First-principles data

| crystal | space group | case | method | remark | result |
|---|---|---|---|---|---|
| Os | P63/mmc | suspended (0001)-oriented film, 0.86 nm in thickness,, 4 atomic layers, 300 K, current along [11-20] | RPBE on rescaled r²SCAN geometries | not checked against measurements | width-normalised ballistic conductance for a chemical potential shift of -0.2 eV 17.4 G₀/nm; width-normalised ballistic conductance for a chemical potential shift of -0.1 eV 16.3 G₀/nm; width-normalised ballistic conductance for a chemical potential shift of +0.1 eV 16.6 G₀/nm; width-normalised ballistic conductance for a chemical potential shift of +0.2 eV 18.2 G₀/nm |
| CoSi2 | Fm-3m | suspended (100)-oriented film, 1.77 nm in thickness,, 13 atomic layers, both faces Si-terminated, 300 K, current along [011] | RPBE on rescaled r²SCAN geometries | not checked against measurements | width-normalised ballistic conductance for a chemical potential shift of -0.2 eV 19.0 G₀/nm; width-normalised ballistic conductance for a chemical potential shift of -0.1 eV 19.1 G₀/nm; width-normalised ballistic conductance for a chemical potential shift of +0.1 eV 17.6 G₀/nm; width-normalised ballistic conductance for a chemical potential shift of +0.2 eV 16.2 G₀/nm |
| Ag | Fm-3m | suspended (110)-oriented film, 0.73 nm in thickness,, 5 atomic layers, 300 K, current along [001] | PBEsol + non-self-consistent spin-orbit coupling on rescaled r²SCAN geometries | not checked against measurements | width-normalised ballistic conductance for a chemical potential shift of -0.2 eV 7.17 G₀/nm; width-normalised ballistic conductance for a chemical potential shift of -0.1 eV 7.35 G₀/nm; width-normalised ballistic conductance for a chemical potential shift of +0.1 eV 7.66 G₀/nm; width-normalised ballistic conductance for a chemical potential shift of +0.2 eV 7.67 G₀/nm |
| Rh | Fm-3m | free-standing 0.66 nm thick (111) film, 3 atomic layers, with 8 O atoms/nm² adsorbed in an ordered layer on the top face, 300 K, current along [10-1] | PBEsol on rescaled r²SCAN geometries | not checked against measurements; functionals differ widely on its moments | width-normalised ballistic conductance for a chemical potential shift of -0.2 eV 13.9 G₀/nm; width-normalised ballistic conductance for a chemical potential shift of -0.1 eV 12.7 G₀/nm; width-normalised ballistic conductance for a chemical potential shift of +0.1 eV 12.6 G₀/nm; width-normalised ballistic conductance for a chemical potential shift of +0.2 eV 12.2 G₀/nm |
| Ni2Si | Pnma | free-standing 0.49 nm thick (100) film, 12 atomic layers, both faces Ni-terminated and cut 0.63 Å above the next Ni layer, 300 K, current along [010] | r2SCAN meta-GGA | not checked against measurements | width-normalised ballistic conductance for a chemical potential shift of -0.2 eV 5.81 G₀/nm; width-normalised ballistic conductance for a chemical potential shift of -0.1 eV 5.12 G₀/nm; width-normalised ballistic conductance for a chemical potential shift of +0.1 eV 4.77 G₀/nm; width-normalised ballistic conductance for a chemical potential shift of +0.2 eV 4.69 G₀/nm |
| Nb | Im-3m | suspended (110)-oriented film, 0.47 nm in thickness,, 2 atomic layers, 300 K, current along [001] | PBEsol on rescaled r²SCAN geometries | not checked against measurements | conductance per unit width in the ballistic limit 12.7 G₀/nm; Sharvin conductance per unit cross section GSh/A 2.12 ×10¹⁵ S/m²; ballistic conductance per unit area relative to bulk 1.07; conductivity relative to bulk at the same constant relaxation time 1.05 |
| Ru | P63/mmc | free-standing 0.7 nm thick (10-10) film, 6 atomic layers, both faces Ru-terminated and cut 0.78 Å above the next layer, 300 K, current along [0001] | r2SCAN meta-GGA | not checked against measurements; magnetic here, unlike the bulk, perhaps spuriously; functionals differ widely on its moments | width-normalised ballistic conductance for a chemical potential shift of -0.2 eV 11.4 G₀/nm; width-normalised ballistic conductance for a chemical potential shift of -0.1 eV 11.4 G₀/nm; width-normalised ballistic conductance for a chemical potential shift of +0.1 eV 9.73 G₀/nm; width-normalised ballistic conductance for a chemical potential shift of +0.2 eV 9.47 G₀/nm |
| W | Im-3m | free-standing 2.24 nm thick (110) film, 10 atomic layers, 300 K, current along [001] | PBEsol on rescaled r²SCAN geometries | not checked against measurements | width-normalised ballistic conductance for a chemical potential shift of -0.2 eV 29.4 G₀/nm; width-normalised ballistic conductance for a chemical potential shift of -0.1 eV 29.6 G₀/nm; width-normalised ballistic conductance for a chemical potential shift of +0.1 eV 34.4 G₀/nm; width-normalised ballistic conductance for a chemical potential shift of +0.2 eV 36.0 G₀/nm |
| NbAs | I41md | suspended (001)-oriented film, 0.59 nm in thickness,, 4 atomic layers, unlike faces with the top one Nb-terminated, with 8.3 O atoms/nm² adsorbed in an ordered layer on the top face, 300 K, current along the more conductive in-plane <100> axis | PBEsol + non-self-consistent spin-orbit coupling on rescaled r²SCAN geometries | not checked against measurements | width-normalised ballistic conductance for a chemical potential shift of -0.2 eV 3.55 G₀/nm; width-normalised ballistic conductance for a chemical potential shift of -0.1 eV 3.78 G₀/nm; width-normalised ballistic conductance for a chemical potential shift of +0.1 eV 3.99 G₀/nm; width-normalised ballistic conductance for a chemical potential shift of +0.2 eV 4.12 G₀/nm |
| Co | Fm-3m | suspended (100)-oriented film, 1.21 nm in thickness,, 7 atomic layers, 300 K, current along [011] | r²SCAN on rescaled PBEsol geometries | not checked against measurements | width-normalised ballistic conductance for a chemical potential shift of -0.2 eV 19.5 G₀/nm; width-normalised ballistic conductance for a chemical potential shift of -0.1 eV 19.4 G₀/nm; width-normalised ballistic conductance for a chemical potential shift of +0.1 eV 21.0 G₀/nm; width-normalised ballistic conductance for a chemical potential shift of +0.2 eV 21.5 G₀/nm |
| Ir | Fm-3m | suspended (111)-oriented film, 0.67 nm in thickness,, 3 atomic layers, with 7.8 H atoms/nm² adsorbed in an ordered layer on the top face, 300 K, current along [10-1] | RPBE on rescaled r²SCAN geometries | not checked against measurements | width-normalised ballistic conductance for a chemical potential shift of -0.2 eV 13.9 G₀/nm; width-normalised ballistic conductance for a chemical potential shift of -0.1 eV 13.5 G₀/nm; width-normalised ballistic conductance for a chemical potential shift of +0.1 eV 13.1 G₀/nm; width-normalised ballistic conductance for a chemical potential shift of +0.2 eV 13.5 G₀/nm |
| TiSi2 | Cmcm | suspended (010)-oriented film, 0.9 nm in thickness,, 6 atomic layers, both faces Si-terminated and cut 1.99 Å above the next Ti layer, 300 K, current along [100] | RPBE on rescaled r²SCAN geometries | not checked against measurements | conductance per unit width in the ballistic limit 9.76 G₀/nm; Sharvin conductance per unit cross section GSh/A 0.831 ×10¹⁵ S/m²; ballistic conductance per unit area relative to bulk 2.33; conductivity relative to bulk at the same constant relaxation time 1.92 |